Simulation summary

[optB88-vdW on rev-vdW-DF2 geometries] Al(111) (clean surface), ordered monolayer of the thiol C18H38S (R-SH → RS* + ½ H2, R = octadecyl), 1-molecule cell, 3.63 molecules/nm² (remark: not checked against measurements; a thicker slab binds a little more weakly): reaction energy per molecule (from the uncoated surface and the gas, negative if favourable) = -3.33 eV
[BEEF-vdW on rev-vdW-DF2 geometries] clean rutile TiO2(110), ordered monolayer of the carboxylic acid C12H25NO2 (R-COOH → RCOO* + H*, R = 11-aminoundecyl, H* on a surface anion), 2-molecule cell, 5.23 molecules/nm² (remark: not checked against measurements; sensitive to the slab's thickness; not every molecule is bonded to the surface; protons moved, so the layer isn't quite the equation's product): reaction energy per molecule (from the uncoated surface and the gas, negative if favourable) = -1.68 eV
[rev-vdW-DF2] pristine GaN(10-10), ordered monolayer of the sulfonic acid C4H10O3S (R-SO3H → RSO3* + H*, R = butyl, H* on a surface anion), 2-molecule cell, 2.43 molecules/nm² (remark: not checked against measurements): reaction energy per molecule (from the uncoated surface and the gas, negative if favourable) = -4.01 eV, reaction energy per area (from the uncoated surface and the gas, negative if favourable) = -9.8 eV/nm²
[optB88-vdW on rev-vdW-DF2 geometries] Pd(111) (clean surface), ordered monolayer of the thiol C12H26S (R-SH → RS* + ½ H2, R = dodecyl), 1-molecule cell, 5.09 molecules/nm² (remark: not checked against measurements; r2SCAN+rVV10's magnetism here may be an artefact): reaction energy per molecule (from the uncoated surface and the gas, negative if favourable) = -2.66 eV
[optB88-vdW on rev-vdW-DF2 geometries] Rh(111) (clean surface), ordered monolayer of the phosphonic acid C12H24F3O3P (R-PO(OH)2 → RPO3H* + ½ H2, R = 12,12,12-trifluorododecyl), 1-molecule cell, 3.22 molecules/nm² (remark: not checked against measurements): reaction energy per molecule (from the uncoated surface and the gas, negative if favourable) = -2.95 eV
[r2SCAN+rVV10 on rev-vdW-DF2 geometries] Au(111) (clean surface), ordered monolayer of the thiol C6H5F9S (R-SH → RS* + ½ H2, R = 1H,1H,2H,2H-perfluorohexyl), 1-molecule cell, 2.75 molecules/nm² (remark: not checked against measurements; without the metal adatoms that real thiolates bind; without the herringbone reconstruction): reaction energy per molecule (from the uncoated surface and the gas, negative if favourable) = -1.22 eV
[optB88-vdW on rev-vdW-DF2 geometries] Ni(111) (clean surface), ordered monolayer of the thiol C18H38S (R-SH → RS* + ½ H2, R = octadecyl), 1-molecule cell, 4.81 molecules/nm² (remark: not checked against measurements): reaction energy per molecule (from the uncoated surface and the gas, negative if favourable) = -3.67 eV
[optB88-vdW on rev-vdW-DF2 geometries] Cu(100) (clean surface), ordered monolayer of the carboxylic acid C12H25NO2 (R-COOH → RCOO* + ½ H2, R = 11-aminoundecyl), 2-molecule cell, 4.51 molecules/nm² (remark: not checked against measurements): reaction energy per molecule (from the uncoated surface and the gas, negative if favourable) = -2.38 eV
[rev-vdW-DF2] Re(0001) (clean surface), ordered monolayer of the amine C18H39N (R-NH2 → RNH2*, R = octadecyl), 1-molecule cell, 3.81 molecules/nm² (remark: not checked against measurements): reaction energy per molecule (from the uncoated surface and the gas, negative if favourable) = -2.56 eV, reaction energy per area (from the uncoated surface and the gas, negative if favourable) = -9.8 eV/nm², work function of the uncoated surface = 5.33 eV
[optB88-vdW on rev-vdW-DF2 geometries] 4H-SiC(0001) slab whose top Si atoms each carry one OH, ordered monolayer of the silanetriol C2H8O3Si (O-H* + R-Si(OH)3 → O-Si(OH)2R* + H2O, R = ethyl), 2-molecule cell, 3.49 molecules/nm² (remark: not checked against measurements; on the hexagonally stacked one of this polytype's two terraces; the silanes aren't cross-linked): reaction energy per molecule (from the uncoated surface and the gas, negative if favourable) = -0.82 eV
[r2SCAN+rVV10 on rev-vdW-DF2 geometries] pristine RuAl(110), ordered monolayer of the phosphonic acid C18H39O3P (R-PO(OH)2 → RPO3H* + ½ H2, R = octadecyl), 2-molecule cell, 3.19 molecules/nm² (remark: not checked against measurements; r2SCAN+rVV10's magnetism here may be an artefact): reaction energy per molecule (from the uncoated surface and the gas, negative if favourable) = -3.53 eV, work function of the uncoated surface = 4.81 eV
[optB88-vdW on rev-vdW-DF2 geometries] Ru(0001) (clean surface), ordered monolayer of the amine C10H6F17N (R-NH2 → RNH2*, R = 1H,1H,2H,2H-perfluorodecyl), 1-molecule cell, 2.27 molecules/nm² (remark: not checked against measurements): reaction energy per molecule (from the uncoated surface and the gas, negative if favourable) = -2.35 eV
[r2SCAN+rVV10 on rev-vdW-DF2 geometries] β-Ga2O3, clean (010) surface, ordered monolayer of the phosphonic acid C18H39O3P (R-PO(OH)2 → RPO3H* + H*, R = octadecyl, H* on a surface anion), 2-molecule cell, 2.91 molecules/nm² (remark: not checked against measurements; the uncoated surface has a lower, rebuilt form; protons moved, so the layer isn't quite the equation's product; includes a rearrangement of the surface): reaction energy per molecule (from the uncoated surface and the gas, negative if favourable) = -5.61 eV
[rev-vdW-DF2] Ir(111) (clean surface), ordered monolayer of the carboxylic acid C7H5F9O2 (R-COOH → RCOO* + ½ H2, R = 1H,1H,2H,2H-perfluorohexyl), 1-molecule cell, 2.24 molecules/nm² (remark: not checked against measurements; a thicker slab probably binds a little more strongly): reaction energy per molecule (from the uncoated surface and the gas, negative if favourable) = -1.13 eV, reaction energy per area (from the uncoated surface and the gas, negative if favourable) = -2.5 eV/nm²
[rev-vdW-DF2] bare rutile SnO2(110), ordered monolayer of the phosphonic acid C8H19O3P (R-PO(OH)2 → RPO3H* + H*, R = octyl, H* on a surface anion), 3.11 molecules per nm², 2 per cell (remark: not checked against measurements; sensitive to the slab's thickness; a proton has passed between the heads, so the equation gives their average form): reaction energy per molecule (from the uncoated surface and the gas, negative if favourable) = -3.83 eV, reaction energy per area (from the uncoated surface and the gas, negative if favourable) = -11.9 eV/nm²
[r2SCAN+rVV10 on rev-vdW-DF2 geometries] Co(0001) (clean surface), ordered monolayer of the thiol C12H26S (R-SH → RS* + ½ H2, R = dodecyl), 1-molecule cell, 4.76 molecules/nm² (remark: not checked against measurements): reaction energy per molecule (from the uncoated surface and the gas, negative if favourable) = -2.65 eV, work function of the uncoated surface = 5.09 eV
[r2SCAN+rVV10 on rev-vdW-DF2 geometries] bare (-111) surface of the monoclinic polymorph of HfO2, ordered monolayer of the carboxylic acid C12H25NO2 (R-COOH → RCOO* + H*, R = 11-aminoundecyl, H* on a surface anion), 1-molecule cell, 2.29 molecules/nm² (remark: not checked against measurements): reaction energy per molecule (from the uncoated surface and the gas, negative if favourable) = -3.72 eV
[BEEF-vdW on rev-vdW-DF2 geometries] clean rutile GeO2(110), ordered monolayer of the phosphonic acid C4H11O3P (R-PO(OH)2 → RPO3H* + H*, R = butyl, H* on a surface anion), 1-molecule cell, 2.8 molecules/nm² (remark: not checked against measurements; sensitive to the slab's thickness): reaction energy per molecule (from the uncoated surface and the gas, negative if favourable) = -2.43 eV
[optB88-vdW on rev-vdW-DF2 geometries] hydroxylated wurtzite ZnO(0001), with 5.6 bridging OH per nm², ordered monolayer of the aminosilane C12H29NSi (O-H* + R-SiMe2(NMe2) → O-SiMe2R* + HNMe2, R = octyl), 1-molecule cell, 2.77 molecules/nm² (remark: not checked against measurements; the polar slab has an unscreened field): reaction energy per molecule (from the uncoated surface and the gas, negative if favourable) = -1.68 eV
[BEEF-vdW on rev-vdW-DF2 geometries] Ta(110) (clean surface), ordered monolayer of the amine C6H7N (R-NH2 → RNH2*, R = phenyl), 2-molecule cell, 5.21 molecules/nm² (remark: not checked against measurements; not every molecule is bonded to the surface): reaction energy per molecule (from the uncoated surface and the gas, negative if favourable) = -0.60 eV
[rev-vdW-DF2] pristine AlN(10-10), ordered monolayer of the thiol C7H8S (R-SH → RS* + H*, R = benzyl, H* on a surface anion), 2-molecule cell, 4.32 molecules/nm² (remark: not checked against measurements): reaction energy per molecule (from the uncoated surface and the gas, negative if favourable) = -3.32 eV, reaction energy per area (from the uncoated surface and the gas, negative if favourable) = -14.4 eV/nm²
[rev-vdW-DF2] bare CoSi2(111), ending in a Si-Co-Si trilayer, ordered monolayer of the carboxylic acid C13H26O2 (R-COOH → RCOO* + ½ H2, R = dodecyl), 2-molecule cell, 4.1 molecules/nm² (remark: not checked against measurements): reaction energy per molecule (from the uncoated surface and the gas, negative if favourable) = -2.17 eV, reaction energy per area (from the uncoated surface and the gas, negative if favourable) = -8.9 eV/nm², work function of the uncoated surface = 5.32 eV
[rev-vdW-DF2] hexagonal La2O3, clean (0001) surface, ordered monolayer of the thiol C6H6S (R-SH → RS* + H*, R = phenyl, H* on a surface anion), 2-molecule cell, 2.99 molecules/nm² (remark: not checked against measurements; includes a rearrangement of the surface): reaction energy per molecule (from the uncoated surface and the gas, negative if favourable) = -1.53 eV, reaction energy per area (from the uncoated surface and the gas, negative if favourable) = -4.6 eV/nm²
[rev-vdW-DF2] bare NiAl(110), ordered monolayer of the thiol C6H5F9S (R-SH → RS* + ½ H2, R = 1H,1H,2H,2H-perfluorohexyl), 2.47 molecules per nm², 2 per cell (remark: not checked against measurements): reaction energy per molecule (from the uncoated surface and the gas, negative if favourable) = -1.52 eV, reaction energy per area (from the uncoated surface and the gas, negative if favourable) = -3.8 eV/nm², work function of the uncoated surface = 4.89 eV
[r2SCAN+rVV10 on rev-vdW-DF2 geometries] Mo(110) (clean surface), ordered monolayer of the sulfonic acid C10H5F17O3S (R-SO3H → RSO3* + ½ H2, R = 1H,1H,2H,2H-perfluorodecyl), 1-molecule cell, 2.38 molecules/nm² (remark: not checked against measurements): reaction energy per molecule (from the uncoated surface and the gas, negative if favourable) = -3.44 eV, work function of the uncoated surface = 4.76 eV
[rev-vdW-DF2] bare α-Al2O3(1-102), ordered monolayer of the carboxylic acid C5H10O2 (R-COOH → RCOO* + H*, R = butyl, H* on a surface anion), 4.11 molecules per nm², 1 per cell (remark: not checked against measurements): reaction energy per molecule (from the uncoated surface and the gas, negative if favourable) = -3.24 eV, reaction energy per area (from the uncoated surface and the gas, negative if favourable) = -13.3 eV/nm²
[BEEF-vdW on rev-vdW-DF2 geometries] W(110) (clean surface), ordered monolayer of the carboxylic acid C8H8O2 (R-COOH → RCOO* + ½ H2, R = benzyl), 1-molecule cell, 3.54 molecules/nm² (remark: not checked against measurements): reaction energy per molecule (from the uncoated surface and the gas, negative if favourable) = -2.20 eV, work function of the uncoated surface = 5.05 eV
[optB88-vdW on rev-vdW-DF2 geometries] pristine RuO2(110), ordered monolayer of the thiol C12H26S (R-SH → RS* + H*, R = dodecyl, H* on a surface anion), 2-molecule cell, 3.4 molecules/nm² (remark: not checked against measurements; r2SCAN+rVV10's magnetism here may be an artefact; without spin, though the layer may be magnetic): reaction energy per molecule (from the uncoated surface and the gas, negative if favourable) = -3.41 eV
[r2SCAN+rVV10 on rev-vdW-DF2 geometries] Pt(111) (clean surface), ordered monolayer of the thiol C11H25NS (R-SH → RS* + ½ H2, R = 11-aminoundecyl), 2-molecule cell, 4.28 molecules/nm² (remark: not checked against measurements): reaction energy per molecule (from the uncoated surface and the gas, negative if favourable) = -2.67 eV, work function of the uncoated surface = 5.84 eV
[r2SCAN+rVV10 on rev-vdW-DF2 geometries] bare (001) surface of the monoclinic polymorph of WO3, ordered monolayer of the carboxylic acid C7H5F9O2 (R-COOH → RCOO* + H*, R = 1H,1H,2H,2H-perfluorohexyl, H* on a surface anion), 1-molecule cell, 1.84 molecules/nm² (remark: not checked against measurements; protons moved, so the layer isn't quite the equation's product): reaction energy per molecule (from the uncoated surface and the gas, negative if favourable) = -1.88 eV
[r2SCAN+rVV10 on rev-vdW-DF2 geometries] pristine MgO(100), ordered monolayer of the alcohol C10H5F17O (R-OH → RO* + H*, R = 1H,1H,2H,2H-perfluorodecyl, H* on a surface anion), 2-molecule cell, 3.25 molecules/nm² (remark: not checked against measurements; protons moved, so the layer isn't quite the equation's product): reaction energy per molecule (from the uncoated surface and the gas, negative if favourable) = -1.76 eV